compound  symmetry  method  remark  energy of mixing from Ru2CuAl3 and Pt2CuAl3 in the P4/mmm structure [meV/atom]
RuPtCuAl₃  I4/mmm  LAK  doubtful: it includes the strain energy of another functional's geometry  -46.42